Simulation summary

[PBEsol+DMFT] Ca2CoO6Te (P2_1/c, no. 14), Sr-on-Ca substitution, 1 in 8: largest lasting moment of a d shell in the paramagnet = 2.845 μB, largest instantaneous moment of a d shell = 2.874 μB
[PET-MAD-S 1.6 (machine-learned potential)] CaLaP2Pd5 (P4/mmm, no. 123), Sr-on-La substitution, 1 in 4: substitution energy = 0.74 eV
[HSE06] EuGe2-type BaSi2, Ta-on-Ba substitution, 1 in 9: substitution energy = 3.16 eV
[AM05] C4Ti2VW (R-3m, no. 166), Zr-on-W substitution, 1 in 4 (remark: doubtful: it includes the strain energy of another functional's geometry): substitution energy = -1.27 eV
[PBEsol] TaW5(1 0 0) surface (C2/m, no. 12), 9.5 Å film: density of states within about 0.2 eV of the Fermi level = 0.814 states/eV per atom
[LDA] Ga5InSb6 (R3, no. 146): calculated gap between filled and empty levels = 0.000 eV
[PBEsol] BaIrO6Sb (P312, no. 149): lowest optical phonon at the zone centre (negative if imaginary) = 87.18 cm⁻¹
[HSEsol+SOC] Ag2SiTe3(0 1 0) surface (Imm2, no. 44), 6.5 Å film: calculated band gap = 0.25 eV
[SevenNet-0 (machine-learned potential)] In2TiO5 (Cmcm), neutral O vacancy (4-fold site), 32-atom cell, from the pure elements: formation energy = 3.40 eV
[PBEsol] O9RuSr3Zr2 (P4/mmm, no. 123): density of states within about 0.4 eV of the Fermi level = 0.223 states/eV per atom, spin polarisation near the Fermi level = -10.64 %, largest spin moment on one atom = 1.104 μB
[HISS] Ag2AuSn (I-4m2, no. 119): calculated band gap = 0.00 eV
[PBEsol] Br10Rb3S2Ta2Tl (Pmm2, no. 25) (remark: doubtful: the cell and its end members may not have kept one structure): energy of mixing from Tl2TaSBr5 and Rb2TaSBr5 in the I4mm structure = 1.225 meV/atom